DFT results

Within r2SCAN+rVV10, CuPt₃Ca₂ [R3̄m, #166] is found to have a DOS within ~0.4 eV of E_F of 0.472 states/eV per atom.
The (110) surface of Mg3BN3 [P4/mmm] (10.9 Å film) was studied in BLYP, where its ionization potential equals 3.47 eV.
Within r²SCAN, In₂Ti₆O [P3̄m1, #164] is found to have a DOS within ~0.2 eV of E_F of 0.923 states/eV per atom.
Within AM05, a Fe_{Mo} center in Cr3Si-type AlMo₃ (Fe doping level: 16.7%) is found to have a DOS within ~0.4 eV of E_F of 0.648 states/eV per atom.
Within PET-OMat-S (machine-learned potential), RuZr₅ [C2/m, #12] (remark: without LO-TO splitting) is found to have a highest optical phonon frequency at Γ of 199 cm-1.
Ni₂YMgSi₂ [P3̄m1, #164] was studied in MGGAC, where its DOS within ~0.2 eV of E_F equals 0.470 states/eV per atom.
Within rVV10, germanium diarsenide [Pbam, #55] is found to have a directional harmonic mean hole mass ⟨1/m_h*⟩⁻¹ of 0.364 m_0.
The (100) surface of TiVAl2 [I4/mmm] (9.6 Å film) was studied in HSE06 (remark: doubtful: it includes the strain energy of another functional's geometry), where its γ_surf equals 1.97 J/m^2.
Experimentally, Pt3Co (Cu3Au type, Pm-3m) has an ordered moment of 1.64 μB (for Co, atomically ordered). Within r2SCAN-L, Pt₃Co [I4/mmm, #139] is found to have a DOS within ~0.2 eV of E_F of 1.211 states/eV per atom, an avg. Fermi velocity v_F of 2.941 10⁵ m/s, a DOS spin polarization near E_F of -24.18 % and a largest single-site spin moment (m_max) of 2.012 μ_B.
An O_{C} center in Si₅C [Cmc2₁, #36] (1 of 6 replaced) was studied in r²SCAN, where its DOS within ~0.4 eV of E_F equals 0.080 states/eV per atom.
Within LDA+U+SOC, the neptunium(III) chloride (0001) surface [P6₃/m, #176] (thickness t = 4.2 Å) is found to have a largest single-site spin moment (m_max) of 3.617 μ_B and a maximum absolute local orbital moment of 5.442 μ_B.
A neutral v_{In} center (site 4 of 5) in GaIn₅P₃As₃ [Pmm2, #25] (supercell size: 24 atoms) was studied in HSE06, where its calculated largest eigenvalue gap in the neighborhood of the Fermi level equals 0.614 eV and its calculated electronic gap between occupied and empty levels equals 0.000 eV.